O vacancy near the amorphous SiO2/β-Ga2O3(-201) interface, site with 3 Ga nearest neighbours, 0.9 Å into β-Ga2O3 from interface 2 by HISS (remark: one site in one model; a metastable level in HSE06; the same calculation in HSE06 missed its lab check) -> Fermi-level position of the +1/0 charge-state crossover above the β-Ga2O3 VBM 2.60 eV
O vacancy near the amorphous Al2O3/β-Ga2O3(-201) interface, interface 1, depth 1.1 Å into a-Al2O3, 3 aluminum neighbors by HISS (remark: one site in one model; a metastable level in HSE06; the same calculation in HSE06 missed its lab check) -> Fermi-level position of the +1/0 charge-state crossover above the β-Ga2O3 VBM 4.12 eV